Formula  Space group  Functional  Remark  Bulk modulus [GPa]
Zr2TaNb5O12  P1, #1  GGA-PBEsol  -  144
Mg3BN3  P4/mmm, #123  vdW-DF-cx  -  119
YSc2GaN  P4/mmm  GGA-PBEsol  -  110
Cd3Pt6CoNi2  C2/m  r²SCAN  -  186
AlScIn2N4  P2/m, #10  GGA-PBEsol  -  203
CdCu4O5  I-4m2, #119  r²SCAN  -  124
MgNiPdAl  I4/mmm, #139  GGA-PBEsol  -  123
TiSn2Se6  R-3  r²SCAN+D3(BJ)  doubtful: it relaxed to a cell whose proportions differ from the given one's by over 8%  32
HgHCl  P1, #1  r²SCAN+D3(BJ)  -  8
HfTaAg  P4/nmm, #129  GGA-PBEsol  -  151
CsBeCl3  C2/m  GGA-PBEsol  -  11
Tl4ICl3  Cm, #8  rVV10  -  20
CaScAu2Ga2  P-3m1, #164  PET-OMAD-S (machine-learned potential)  -  73
LiZn2ScSe4  I-42m, #121  HISS  -  50
Cs2Rb2Br3I  Cmmm, #65  GGA-PBEsol  -  12
MgHg2ZnS4  I-42m, #121  GGA-PBEsol  -  64
Cd3Sn  Pm-3m, #221  HSE  -  49
Mg2Si2P3Bi  C2, #5  PET-OMat-S (machine-learned potential)  -  57
TiIrP  P-62m, #189  GGA-PBEsol  -  244
In3Al2SbAs4  R3m, #160  PET-MAD-S 1.6 (machine-learned potential)  -  58
Nb2P3  P-6m2, #187  GGA-PBEsol  -  156
Sc2RuMg2  I4/mmm, #139  PET-OMat-S (machine-learned potential)  -  58
SrAgCuGe2  I-4m2, #119  GGA-PBEsol  -  77
Sr2AuCu  Fm-3m, #225  vdW-DF-cx  -  44
Nb6As5P  P-62m, #189  MACE-MPA-0 (machine-learned potential)  -  164
Sr2AsCl  R-3m, #166  PET-OMat-S (machine-learned potential)  -  27
Al5P2As2Sb  I-4m2, #119  GGA-PBEsol  -  73
Sr3Ag2Zn2P4  P-3m1  r²SCAN  -  64
Zr2SSe3  P-3m1, #164  BEEF-vdW  -  22
MgCd3Zn2Se6  P3m1, #156  PET-OMat-S (machine-learned potential)  -  47
CdZn6S7  R3m, #160  PBE0  -  73
LiK2BiBr6  R3, #146  r²SCAN  -  17